DFT results

DSH gives C10H12Sb2O4 [P-1, no. 2] a theoretical min. direct gap of 5.741 eV.